r²SCAN predicts that orthorhombic PrPd2Ga in Pnma, #62 has a formation energy from the elements of -0.87 eV per atom. r²SCAN predicts that InNb3O9 in Cc has a formation energy from the elements of -2.68 eV per atom.